rhombohedral GdInTeSe (R3m, no. 160) / r²SCAN+rVV10 / VB1–VB2 splitting in the spin channel of the VBM: 1.28 eV
triclinic RaLaCoIrO6 (P1, no. 1) / r²SCAN+U / VB1–VB2 splitting in the spin channel of the VBM: 0.31 eV
monoclinic CaFeZrNbO7 (Cc, no. 9) / r²SCAN+U / VB1–VB2 splitting in the spin channel of the VBM: 0.00 eV
Li6CuCl8 (I4/mmm) / DFT (r2SCAN) / VB1–VB2 splitting in the spin channel of the VBM: 0.38 eV
olivine MgMnGeO4 / r²SCAN+U / VB1–VB2 splitting in the spin channel of the VBM: 0.00 eV
rhombohedral sodium dysprosium protactinium sulfide Na3Dy3PaS8 (R-3m, no. 166) / DFT (r2SCAN) / VB1–VB2 splitting in the spin channel of the VBM: 2.34 eV / E_VBM − E_VBM(opposite spin): 2.33 eV
Na3Sc2TcO6 (C2/m) / DFT (r2SCAN) / VB1–VB2 splitting in the spin channel of the VBM: 0.70 eV
triclinic potassium sodium copper bromide KNaCuBr4 (P-1, no. 2) / r²SCAN+rVV10 / VB1–VB2 splitting in the spin channel of the VBM: 0.00 eV
monoclinic sodium tantalum vanadium oxide NaTaVO5 (C2/c, no. 15) / r²SCAN+U / VB1–VB2 splitting in the spin channel of the VBM: 2.34 eV
monoclinic potassium scandium uranium telluride K3Sc2UTe6 (C2/m, no. 12) / r²SCAN+rVV10 / VB1–VB2 splitting in the spin channel of the VBM: 0.00 eV
monoclinic lead iron chloride PbFe2Cl8 (C2/m, no. 12) / r²SCAN+U+rVV10 / VB1–VB2 splitting in the spin channel of the VBM: 0.00 eV
triclinic strontium scandium tungsten oxide Sr2ScWO6 (P-1, no. 2) / r²SCAN+U / VB1–VB2 splitting in the spin channel of the VBM: 2.28 eV